Formula & Symmetry & Case & Theory & Theoretical band-gap energy [eV] \\
\hline
Ge3Si & P-4m2 & - & hybrid DFT (HSE06) & 0.94 \\
SrCaZrPbO6 & R3 & +1.6% [1-100] uniaxial strain, lateral dimensions fixed & evGW0@PBEsol & 3.68 \\
silver copper tantalum telluride (Ag2CuTaTe4) & P-42m & at a pressure of 1.5 GPa & r²SCANh & 1.81 \\
intermetallic InCuSn & F-43m & - & hybrid DFT (HSE06) & 0.00 \\
potassium lutetium selenide (KLuSe2) & P-3m1 & - & r²SCAN+D3(BJ)-ATM+SOC & 2.25 \\
zinc tin selenide (ZnSnSe3) & R-3 & - & HISS & 1.43 \\
tetragonal potassium azide & I4/mcm & under uniaxial strain of -1% in the [100] direction & evGW0@PBEsol & 7.43 \\
scandium aluminum nitride (Sc3AlN4) & Pm-3m & - & hybrid DFT (HSE06) & 1.43 \\
HfTiRuPtSb2 & Cc & - & r²SCANh & 1.63 \\
calcium silver sulfide (CaAg2S2) & I4_1/amd & - & MS-PBEl & 2.04 \\
orthorhombic BeSiN2 & Pna21 & -1.6% biaxial strain in the (001) plane & BLYP & 5.33 \\
copper indium gallium selenide (Cu2InGaSe4) & I-4 & - & evGW0@r²SCAN & 0.53 \\